crystal; symmetry; case; functional; remark; result
rhombohedral barium titanate; -; substitutional ruthenium on the titanium site; DD-RSH-CAM; -; "zero phonon line (electron capture at charge +1) 2.71 eV; relaxation energy (electron capture at charge +1) 1.04 eV; mean phonon energy (electron capture at charge +1) 77 meV; lower bound on the Huang Rhys factor (electron capture at charge +1) 13.5; classical barrier to nonradiative capture (electron capture at charge +1) 0.67 eV; emission peak if radiative (electron capture at charge +1) 1.67 eV"
alpha-calcium fluoride; -; substitutional selenium on the fluorine site; r2SCAN with HSE06 band edges; this method missed its lab check on levels; "zero phonon line (hole capture at charge -1) 5.11 eV; relaxation energy (hole capture at charge -1) 1.29 eV; mean phonon energy (hole capture at charge -1) 46 meV; lower bound on the Huang Rhys factor (hole capture at charge -1) 28.0; classical barrier to nonradiative capture (hole capture at charge -1) 2.83 eV; emission width at 300 K (hole capture at charge -1) 0.68 eV"
ordered Ga0.5Al0.5Sb; P-4m2, tetragonal; substitutional iridium on the aluminum site, ordered phase of the alloy; DD-RSH-CAM; a lower state may be missing; "zero phonon line (hole capture at charge -1) 0.75 eV; relaxation energy (hole capture at charge -1) 0.14 eV; mean phonon energy (hole capture at charge -1) 17 meV; lower bound on the Huang Rhys factor (hole capture at charge -1) 8.1; classical barrier to nonradiative capture (hole capture at charge -1) 0.70 eV; emission peak if radiative (hole capture at charge -1) 0.62 eV"
ordered Mg0.5Zn0.5Se; P-4m2, tetragonal; oxygen interstitial defect, ordered phase of the alloy; DD-RSH-CAM; "a lower state may be missing; this method missed its lab check on levels"; "zero phonon line (electron capture at charge +1) 3.19 eV; relaxation energy (electron capture at charge +1) 0.66 eV; mean phonon energy (electron capture at charge +1) 48 meV; classical barrier to nonradiative capture (electron capture at charge +1) 2.43 eV; emission peak if radiative (electron capture at charge +1) 2.53 eV; emission width at 300 K (electron capture at charge +1) 0.49 eV"
argutite (germanium dioxide); -; substitutional erbium on the germanium site; HSE06 hybrid DFT; not checked against measurements; "zero phonon line (electron capture at charge 0) 3.46 eV; relaxation energy (electron capture at charge 0) 1.31 eV; mean phonon energy (electron capture at charge 0) 59 meV; lower bound on the Huang Rhys factor (electron capture at charge 0) 22.3; classical barrier to nonradiative capture (electron capture at charge 0) 0.89 eV; emission peak if radiative (electron capture at charge 0) 2.15 eV"
ordered Mg0.75Cd0.25Te; P-43m, cubic; tantalum interstitial defect, ordered phase of the alloy; DD-RSH-CAM; "a lower state may be missing; this method missed its lab check on levels"; "zero phonon line (hole capture at charge +1) 2.27 eV; relaxation energy (hole capture at charge +1) 0.42 eV; mean phonon energy (hole capture at charge +1) 19 meV; lower bound on the Huang Rhys factor (hole capture at charge +1) 22.4; classical barrier to nonradiative capture (hole capture at charge +1) 2.03 eV; emission peak if radiative (hole capture at charge +1) 1.85 eV"
Al7BN8; Cm, monoclinic; substitutional manganese on the boron site, ordered phase of the alloy; DD-RSH-CAM; this method missed its lab check on levels; "zero phonon line (electron capture at charge 0) 3.99 eV; relaxation energy (electron capture at charge 0) 0.86 eV; mean phonon energy (electron capture at charge 0) 87 meV; lower bound on the Huang Rhys factor (electron capture at charge 0) 9.9; classical barrier to nonradiative capture (electron capture at charge 0) 2.85 eV; emission peak if radiative (electron capture at charge 0) 3.13 eV"
ordered GeSe0.25S0.75; P-1, triclinic; substitutional nickel on the germanium site, ordered alloy, Wyckoff position 2i, coordinated by 3 S at an average distance of 2.44 Å; HSE06 hybrid DFT; this method missed its lab check on levels; "zero phonon line (electron capture at charge 0) 1.04 eV; relaxation energy (electron capture at charge 0) 0.29 eV; mean phonon energy (electron capture at charge 0) 24 meV; lower bound on the Huang Rhys factor (electron capture at charge 0) 11.7; classical barrier to nonradiative capture (electron capture at charge 0) 0.49 eV; emission peak if radiative (electron capture at charge 0) 0.75 eV"
orthorhombic antimony selenide; -; substitutional tin on the selenium site, Wyckoff position 4c, coordinated by 3 Sb at an average distance of 2.87 Å; r2SCAN+rVV10 with HSE06 band edges; -; "zero phonon line (hole capture at charge +3) 0.81 eV; relaxation energy (hole capture at charge +3) 0.42 eV; mean phonon energy (hole capture at charge +3) 14 meV; lower bound on the Huang Rhys factor (hole capture at charge +3) 31.1; classical barrier to nonradiative capture (hole capture at charge +3) 0.09 eV; emission width at 300 K (hole capture at charge +3) 0.35 eV"
α-GeSe; Pnma; Cd on Ge's site; r2SCAN+rVV10 with HSE06 band edges; a charge may not be stable; zero phonon line (hole capture at charge -1) 1.04 eV
2H-molybdenum ditelluride; P63/mmc, hexagonal; substitutional bromine on the tellurium site; DD-RSH-CAM; this method missed its lab check on levels; "zero phonon line (hole capture at charge 0) 0.71 eV; relaxation energy (hole capture at charge 0) 0.17 eV; mean phonon energy (hole capture at charge 0) 21 meV; lower bound on the Huang Rhys factor (hole capture at charge 0) 8.4; classical barrier to nonradiative capture (hole capture at charge 0) 0.42 eV; emission peak if radiative (hole capture at charge 0) 0.54 eV"
Aurivillius-phase strontium bismuth tantalate; Cmc21, orthorhombic; substitutional manganese on the strontium site; r2SCAN with HSE06 band edges; this method missed its lab check on levels; zero phonon line (electron capture at charge +1) 1.90 eV
Al3YN4; Cm, monoclinic; substitutional lithium on the aluminum site, ordered compound, not a random alloy, Wyckoff site 2a, 4 × N at d_avg = 1.95 Å; r2SCAN with HSE06 band edges; -; "zero phonon line (electron capture at charge 0) 1.94 eV; relaxation energy (electron capture at charge 0) 2.31 eV; mean phonon energy (electron capture at charge 0) 28 meV; lower bound on the Huang Rhys factor (electron capture at charge 0) 81.2; classical barrier to nonradiative capture (electron capture at charge 0) 0.02 eV"
ordered inverse spinel zinc orthostannate; P4122, tetragonal; substitutional tungsten on the tin site; DD-RSH-CAM; -; "zero phonon line (hole capture at charge +1) 3.58 eV; relaxation energy (hole capture at charge +1) 1.14 eV; mean phonon energy (hole capture at charge +1) 76 meV; lower bound on the Huang Rhys factor (hole capture at charge +1) 15.1; classical barrier to nonradiative capture (hole capture at charge +1) 1.30 eV; emission peak if radiative (hole capture at charge +1) 2.43 eV"
ordered GeSe0.75S0.25; P-1, triclinic; substitutional tin on the sulfur site, ordered phase of the alloy; HSE06 hybrid DFT; "a lower state may be missing; a charge may not be stable"; "zero phonon line (hole capture at charge -1) 0.80 eV; relaxation energy (hole capture at charge -1) 0.20 eV; mean phonon energy (hole capture at charge -1) 17 meV; lower bound on the Huang Rhys factor (hole capture at charge -1) 12.1; classical barrier to nonradiative capture (hole capture at charge -1) 0.43 eV; emission peak if radiative (hole capture at charge -1) 0.59 eV"
cubic boron arsenide; F-43m, cubic; manganese interstitial defect; HSE06 hybrid DFT; "a lower state may be missing; this method missed its lab check on levels"; "zero phonon line (hole capture at charge 0) 1.03 eV; relaxation energy (hole capture at charge 0) 0.08 eV; emission peak if radiative (hole capture at charge 0) 0.95 eV; emission width at 300 K (hole capture at charge 0) 0.15 eV"